DFT results

CH3C(CH3)C(CH3)CH3/Ru(10-15); detailed balance with unit sticking on optB88-vdW//rev-vdW-DF2 (remark: the same calculation in rev-vdW-DF2 missed its lab check on binding energies); log10(k_d/s⁻¹) for desorption at 200 °C: -2.2; log10(k_d/s⁻¹) for desorption at 300 °C: 1.4; log10(k_d/s⁻¹) for desorption at 400 °C: 3.9